Simulation summary

[r2SCAN] Er2Ni2Ga (space group Immm): occupation n_4p per Ga atom = 2.6, mean energy of the filled gallium 4p states measured from the Fermi level = -2.71 eV
[r2SCAN] CeNi4Si (space group Cmmm): occupation n_5d per Ce atom = 2.8, mean energy of the filled cerium 5d states measured from the Fermi level = -3.08 eV, occupation n_4f per Ce atom = 1.0, mean energy of the filled cerium 4f states measured from the Fermi level = -1.25 eV, occupation n_3d per Ni atom = 8.8, mean energy of the filled nickel 3d states measured from the Fermi level = -2.21 eV
[r2SCAN+rVV10] Ba10Sb4O3 (space group I4/mmm): occupation n_2p per O atom = 5.3, mean energy of the filled oxygen 2p states measured from the Fermi level = -4.38 eV
[r2SCAN] La3RhGa2 (space group Pnma): occupation n_5d per La atom = 2.1, mean energy of the filled lanthanum 5d states measured from the Fermi level = -1.66 eV, occupation n_4f per La atom = 0.1, mean energy of the filled lanthanum 4f states measured from the Fermi level = -1.36 eV, occupation n_4d per Rh atom = 8.3, mean energy of the filled rhodium 4d states measured from the Fermi level = -2.57 eV
[r2SCAN] ScRh2Ge (space group I4/mmm): occupation n_4p per Ge atom = 2.9, mean energy of the filled germanium 4p states measured from the Fermi level = -4.29 eV
[r2SCAN] La4NiSn (space group P21/m): occupation n_5d per La atom = 2.2, mean energy of the filled lanthanum 5d states measured from the Fermi level = -1.51 eV, occupation n_4f per La atom = 0.1, mean energy of the filled lanthanum 4f states measured from the Fermi level = -1.30 eV, occupation n_3d per Ni atom = 8.8, mean energy of the filled nickel 3d states measured from the Fermi level = -2.28 eV
[r2SCAN] AgCrO4 (space group P2_1/c): occupation n_4d per Ag atom = 9.7, normalized first moment of the occupied Ag 4d projected density of states about the VBM = -1.63 eV, occupation n_3d per Cr atom = 3.9, normalized first moment of the occupied Cr 3d projected density of states about the VBM = -4.45 eV, occupation n_2p per O atom = 4.6, normalized first moment of the occupied O 2p projected density of states about the VBM = -3.64 eV
[r2SCAN] Al3C (space group R-3m): occupation n_3p per Al atom = 1.8, occupation n_2p per C atom = 3.9, mean energy of the filled carbon 2p states measured from the Fermi level = -3.98 eV
[r2SCAN] SrInGa (space group Imm2): occupation n_5s per In atom = 1.2, mean energy of the filled indium 5s states measured from the Fermi level = -5.99 eV, occupation n_5p per In atom = 2.5, mean energy of the filled indium 5p states measured from the Fermi level = -2.59 eV, occupation n_4s per Ga atom = 1.2, mean energy of the filled gallium 4s states measured from the Fermi level = -6.53 eV
[r2SCAN+U] La4Ti9Si4O30 (space group C2/m): occupation n_5d per La atom = 1.1, mean energy of the filled lanthanum 5d states measured from the Fermi level = -5.96 eV, occupation n_4f per La atom = 0.2, mean energy of the filled lanthanum 4f states measured from the Fermi level = -4.94 eV, occupation n_3d per Ti atom = 2.0, mean energy of the filled titanium 3d states measured from the Fermi level = -5.21 eV
[r2SCAN] MgZn4Al2 (space group I4/mmm): occupation n_3d per Zn atom = 10, mean energy of the filled zinc 3d states measured from the Fermi level = -8.00 eV, occupation n_3p per Al atom = 3.1, mean energy of the filled aluminum 3p states measured from the Fermi level = -4.55 eV
[r2SCAN+rVV10] C22H26F6N6O8PtS2 (space group P-1): occupation n_2p per F atom = 5.1, normalized first moment of the occupied F 2p projected density of states about the VBM = -6.61 eV
[r2SCAN] Pt3Zn4 (space group R-3m): occupation n_5d per Pt atom = 9.4, mean energy of the filled platinum 5d states measured from the Fermi level = -3.34 eV, occupation n_3d per Zn atom = 10, mean energy of the filled zinc 3d states measured from the Fermi level = -7.23 eV
[r2SCAN+rVV10] C6H12N2O4Pd (space group P-1): occupation n_2p per N atom = 4.0, normalized first moment of the occupied N 2p projected density of states about the VBM = -5.78 eV, occupation n_1s per H atom = 0.6, normalized first moment of the occupied H 1s projected density of states about the VBM = -5.62 eV, occupation n_4d per Pd atom = 8.7, normalized first moment of the occupied Pd 4d projected density of states about the VBM = -1.18 eV
[r2SCAN] Ti10Nb4Ga (space group C2/m): occupation n_4p per Ga atom = 2.8, mean energy of the filled gallium 4p states measured from the Fermi level = -2.40 eV
[r2SCAN+U+rVV10] CsAg2MoBr8 (space group P-1): occupation n_5p per Cs atom = 6.0, normalized first moment of the occupied Cs 5p projected density of states about the VBM = -7.14 eV, occupation n_4d per Ag atom = 9.6, normalized first moment of the occupied Ag 4d projected density of states about the VBM = -3.49 eV, occupation n_4d per Mo atom = 4.6, normalized first moment of the occupied Mo 4d projected density of states about the VBM = -2.67 eV
[r2SCAN] Sc2PdCuGa4 (space group Amm2): occupation n_4s per Ga atom = 1.1, mean energy of the filled gallium 4s states measured from the Fermi level = -7.04 eV, occupation n_4p per Ga atom = 2.4, mean energy of the filled gallium 4p states measured from the Fermi level = -3.36 eV
[r2SCAN+rVV10] AuCH5SBr3 (space group P1): occupation n_3p per S atom = 3.8, occupation n_4p per Br atom = 5.4, mean energy of the filled bromine 4p states measured from the Fermi level = -2.50 eV
[r2SCAN] Fe6BP (space group C2): occupation n_3d per Fe atom = 6.8, mean energy of the filled iron 3d states measured from the Fermi level = -2.82 eV, occupation n_2p per B atom = 2.9, mean energy of the filled boron 2p states measured from the Fermi level = -4.36 eV, occupation n_3p per P atom = 3.9, mean energy of the filled phosphorus 3p states measured from the Fermi level = -5.87 eV
[r2SCAN] Ta5NbRu6 (space group Immm): occupation n_5d per Ta atom = 3.8, mean energy of the filled tantalum 5d states measured from the Fermi level = -3.11 eV, occupation n_4d per Nb atom = 4.2, mean energy of the filled niobium 4d states measured from the Fermi level = -2.25 eV, occupation n_4d per Ru atom = 7.3, mean energy of the filled ruthenium 4d states measured from the Fermi level = -2.98 eV
[r2SCAN] NiCu2 (space group Cmcm): occupation n_3d per Ni atom = 9.0, mean energy of the filled nickel 3d states measured from the Fermi level = -1.44 eV, occupation n_3d per Cu atom = 9.8, mean energy of the filled copper 3d states measured from the Fermi level = -2.95 eV
[r2SCAN] Na2InO2F (space group Pmmn): occupation n_2p per F atom = 5.8, normalized first moment of the occupied F 2p projected density of states about the VBM = -2.98 eV
[r2SCAN] Y3Sc (space group Pmm2): occupation n_4d per Y atom = 2.1, mean energy of the filled yttrium 4d states measured from the Fermi level = -1.01 eV, occupation n_3d per Sc atom = 1.7, mean energy of the filled scandium 3d states measured from the Fermi level = -0.83 eV
[r2SCAN+rVV10] Ti4NbTe8 (space group C2/m): occupation n_5p per Te atom = 4.4, mean energy of the filled tellurium 5p states measured from the Fermi level = -3.16 eV
[r2SCAN] Zr4CuC2 (space group Cmcm): occupation n_4d per Zr atom = 2.9, mean energy of the filled zirconium 4d states measured from the Fermi level = -2.14 eV, occupation n_3d per Cu atom = 9.6, mean energy of the filled copper 3d states measured from the Fermi level = -3.51 eV, occupation n_2p per C atom = 3.3, mean energy of the filled carbon 2p states measured from the Fermi level = -2.81 eV
[r2SCAN] La4ScAg5 (space group P4/mmm): occupation n_4d per Ag atom = 9.7, mean energy of the filled silver 4d states measured from the Fermi level = -5.10 eV
[r2SCAN] Pd (space group R-3m): occupation n_4d per Pd atom = 9.3, mean energy of the filled palladium 4d states measured from the Fermi level = -2.57 eV
[r2SCAN] Ba2Ag3InSn4 (space group P-4m2): occupation n_5p per In atom = 2.2, mean energy of the filled indium 5p states measured from the Fermi level = -3.54 eV, occupation n_5s per Sn atom = 1.6, mean energy of the filled tin 5s states measured from the Fermi level = -7.19 eV, occupation n_5p per Sn atom = 3.2, mean energy of the filled tin 5p states measured from the Fermi level = -2.37 eV
[r2SCAN] Sc2PtIn8 (space group P4/mmm): occupation n_3d per Sc atom = 2.0, mean energy of the filled scandium 3d states measured from the Fermi level = -1.87 eV, occupation n_5d per Pt atom = 9.0, mean energy of the filled platinum 5d states measured from the Fermi level = -4.03 eV, occupation n_5s per In atom = 1.1, mean energy of the filled indium 5s states measured from the Fermi level = -5.94 eV
[r2SCAN] Sr2Au5Si3 (space group Ibam): occupation n_5d per Au atom = 9.7, mean energy of the filled gold 5d states measured from the Fermi level = -5.19 eV, occupation n_3p per Si atom = 3.3, mean energy of the filled silicon 3p states measured from the Fermi level = -3.48 eV
[r2SCAN] Mo2AlGe3 (space group P1): occupation n_4p per Ge atom = 2.6, mean energy of the filled germanium 4p states measured from the Fermi level = -4.26 eV
[r2SCAN+rVV10] CsCuZnSe2 (space group Cmme): occupation n_5p per Cs atom = 6.0, normalized first moment of the occupied Cs 5p projected density of states about the VBM = -8.69 eV, occupation n_3d per Cu atom = 9.8, normalized first moment of the occupied Cu 3d projected density of states about the VBM = -1.42 eV, occupation n_3d per Zn atom = 10, normalized first moment of the occupied Zn 3d projected density of states about the VBM = -6.68 eV